Within r2SCAN+rVV10, single Ni atom on suspended single-layer 1T-HfSe2 with one V_Se in the top face (at the transition state for passing through) (remark: the spin state depends on the k-mesh) is found to have a Hirshfeld atomic spin moment, Ni of 0.74 Bohr magnetons and a total magnetisation of 0 Bohr magnetons.